Calculated properties

## ScAl3 (space group Pm-3m), Cu3Au-type structure, (110) biaxial tension, in-plane strains equal, out-of-plane direction relaxed
r2SCAN meta-GGA results
remark: past the first instability in r2SCAN
frequency of the softest non-translational phonon mode in a small supercell under 14% biaxial strain (negative values denote imaginary modes): -1.90 THz